compound  space group  system  theory  result  expt.
rhombohedral Li5Tl2  R-3m, No. 166  -  GGA-PBEsol  formation energy -0.27 eV per atom  -
triclinic NbVS6  P-1, No. 2  -  HSE  calculated least direct gap 1.45 eV  -
cubic OsRhIr6  Fm-3m, No. 225  -  r²SCAN  volume 14.1 Å³ per atom  -
Li2MgIn  Fm-3m  -  anisotropic Eliashberg theory in PBEsol  superconducting temperature by anisotropic Eliashberg theory 0.2 K  -
tetragonal Y2CuO2  I4/mmm, No. 139  wavelength: 555, thickness: 200  PBEsol, for the best-conducting or the mean polarisation  energy of the lowest plasmon for the best-conducting or the mean polarisation 1.79 eV  -
Na4Al3Ti3O12Cl  P-43n  -  r²SCAN  largest coupling of a longitudinal thickness vibration 0.6 %; largest longitudinal piezoelectric strain coefficient 3.0 pC/N; largest longitudinal piezoelectric stress coefficient 0.15 C/m²; largest transverse coefficient e31,f of a clamped film 0.13 C/m²; largest longitudinal piezoelectric voltage coefficient 61.3 mV m/N; largest harvesting figure e31,f²/ε 0.4 GPa  -
Ti2AuB3  P-3m1  -  r²SCAN  net magnetic moment 0.00 μB per atom  -
trigonal BaZnAsH  P-3m1, No. 164  -  HSE06+D3  calculated least direct gap 1.52 eV; density 5.83 g/cm³  -
rhombohedral Cu3Ge4As7  R3, No. 146  -  PBEsol, Reuss's bound at 300 K  Reuss bulk modulus at 300 K by PBEsol 72.6 GPa  -
La2Cu2I  P-6m2  -  r²SCAN  formation energy -0.69 eV per atom  -
LiPtH2  P4/mmm  -  GGA-PBEsol  logarithmic mean energy of the phonons that couple 46.4 meV; London penetration depth without defects 31 nm; coherence length without defects 240 nm; spread of the superconducting gap over the Fermi surface 98 %; product of λ and the phonons' mean square energy 3339 meV²  -
CaGa2N2  P-6m2  -  HSE  formation energy -0.60 eV per atom  -
rhombohedral SnSe  R3m, No. 160  -  r²SCAN  formation energy -0.41 eV per atom  SnSe (Pnma): formation enthalpy = -86.4 kJ/mol
NaSbF6  R-3  -  HSE  calculated least direct gap 7.81 eV  -
tetragonal NaGa4  I4/mmm, No. 139  -  phonons alone in PBEsol, at 300 K  mean free path of electrons at 300 K 13.5 nm  -
orthorhombic BaZrO3  Imma, No. 74  -  r²SCAN  net magnetic moment 0.00 μB per atom  -
monoclinic Li2Si3B2O10  C2, No. 5  -  r²SCAN  density 2.70 g/cm³; energy above competing phases 20 meV/atom; cohesive energy 6.21 eV/atom  -
orthorhombic ReAl3  Immm, No. 71  -  r²SCAN  density 7.64 g/cm³; energy above competing phases 162 meV/atom; cohesive energy 4.79 eV/atom; states at Fermi level 0.39 per eV per atom  -
tetragonal Rb2HgBr2F2  I4/mmm, No. 139  -  r²SCAN+rVV10  density 5.22 g/cm³; energy above competing phases -30 meV/atom; cohesive energy 2.97 eV/atom  -
cubic ZnBe3Te4  P-43m, No. 215  -  r²SCAN  density 5.19 g/cm³; energy above competing phases 17 meV/atom; cohesive energy 3.22 eV/atom  -
rhombohedral Ag3I2Cl  R3m, No. 160  -  HSE  calculated band gap 2.37 eV  -
Cd2SnSe4  I-4  -  r²SCAN+rVV10  Fröhlich coupling α of the electrons 0.43; binding of the electrons' large polaron 9.5 meV; Fröhlich coupling α of the holes 0.91; binding of the holes' large polaron 20.3 meV; mean energy of the longitudinal polar phonons 22 meV; static permittivity behind the polarons 10.5  -
rhombohedral LiGeBr3  R3c, No. 161  -  r²SCAN  density 3.62 g/cm³; energy above competing phases 21 meV/atom; cohesive energy 2.92 eV/atom  -
tetragonal LaTeCl  P4/nmm, No. 129  -  r²SCAN+rVV10  formation energy -2.36 eV per atom  -
PbPtO2  Imma  -  HSE  calculated band gap 1.05 eV  -
monoclinic PbZn(SCN)4  C2, No. 5  -  DD-r²SCANH with spin-orbit coupling  excess of the least direct gap over the band gap by DD-r2SCANH 0.03 eV  -
tetragonal AgSiBTe4  I-4, No. 82  -  r²SCAN+rVV10  density 5.75 g/cm³; cohesive energy 3.44 eV/atom  -
rhombohedral Ca2ScVO6  R3, No. 146  -  G0W0 from r²SCAN  calculated least direct gap by G0W0 with spin-orbit coupling 3.58 eV; calculated excess of the least direct gap over the band gap by G0W0 with spin-orbit coupling 0.00 eV  -
tetragonal SrPd2Si2  I4/mmm, No. 139  -  GGA-PBEsol  rise of pressure for each kelvin at fixed volume and 300 K by PBEsol 4.04 MPa/K  -
YbNiIn4  Cmcm  -  r²SCAN  formation energy -0.40 eV per atom  -
tetragonal Ra2SrI6  I4/mmm, No. 139  -  HSE  calculated least direct gap 4.37 eV  -
cubic MgAs  Fm-3m, No. 225  -  r²SCAN  volume 20.6 Å³ per atom  -